First-principles data

Crystal & Symmetry & Case & Functional & Remark & Result \\
\hline
SnMoS2Se2 & Pm & sheet, 1 layer & PBE & - & electronic density of states near the Fermi level (within about 0.2 eV) 0.363 states/eV per atom \\
(100)-oriented ordered Ta$_{0.5}$Nb$_{0.5}$C surface & C2/m & 11.1 Å thick layer & PBE & - & electronic density of states near the Fermi level (within about 0.2 eV) 0.362 states/eV per atom \\
VGe$_2$Sb & R3m & - & r2SCAN & - & electronic density of states near the Fermi level (within about 0.2 eV) 0.760 states/eV per atom; mean Fermi velocity ⟨v$_F$⟩ 2.463 10⁵ m/s \\
PdNiSi$_2$ (palladium nickel silicide) & Pmn2$_1$ & (100) face, 6.8 Å thick layer & PBEsol & - & electronic density of states near the Fermi level (within about 0.2 eV) 0.426 states/eV per atom \\
(001)-oriented B20 nickel monosilicide surface & - & 8.9 Å thick layer & LDA & - & electronic density of states near the Fermi level (within about 0.2 eV) 0.312 states/eV per atom \\
NbMo$_2$S$_6$ (niobium molybdenum sulfide) & Cm & sheet, 2 ML & PBE+D3(BJ) & - & electronic density of states near the Fermi level (within about 0.2 eV) 0.435 states/eV per atom \\
MnP-type PtGe & Pnma & (001) surface, 15.2 Å film & r2SCAN & - & electronic density of states near the Fermi level (within about 0.2 eV) 0.328 states/eV per atom \\
CdMnSSe & R3m & - & PBE & not the ground state; doubtful & electronic density of states near the Fermi level (within about 0.2 eV) 0.118 states/eV per atom; spin polarization around the Fermi energy 55.89 % \\
CuMnAs (copper manganese arsenide) & P4/nmm & (100) face, 7.1 Å thick layer & PBEsol & not the ground state & electronic density of states near the Fermi level (within about 0.2 eV) 0.616 states/eV per atom; spin polarization around the Fermi energy -8.09 %; largest local spin magnetic moment μ$_{spin}$ 3.099 μ_B \\
theta-CuGa$_2$ & - & - & PBEsol & - & electronic density of states near the Fermi level (within about 0.2 eV) 0.252 states/eV per atom; mean Fermi velocity ⟨v$_F$⟩ 11.31 10⁵ m/s \\
CoPtSi$_2$ (cobalt platinum silicide) & P2$_1$ & (001) face, 9.4 Å thick layer & PBEsol & - & electronic density of states near the Fermi level (within about 0.2 eV) 0.571 states/eV per atom \\
CrAu4 & I4/m & (110) surface, 4.6 Å film & RPBE & - & electronic density of states near the Fermi level (within about 0.2 eV) 0.434 states/eV per atom; spin polarization around the Fermi energy 36.87 %; largest local spin magnetic moment μ$_{spin}$ 4.058 μ_B \\